First-principles data

a regular O atom (as a self-trapping site) near the interface of amorphous HfO2 on amorphous SiO2, 0.6 Å into the amorphous HfO2 from interface 2, at a site bonded to 1 Hf + 1 Si by hybrid DFT (HSE06) (remark: one site in one model; the glass itself may hold the carrier; this method missed its lab check) -> defect level (+1/0) above E$_V$ of a-HfO$_2$ 0.21 eV, conduction band minimum of amorphous HfO$_2$ minus the (+1/0) charge transition level 5.34 eV, defect level (+1/0) above E$_V$ of a-SiO$_2$ 0.69 eV, conduction band minimum of amorphous SiO$_2$ minus the (+1/0) charge transition level 6.78 eV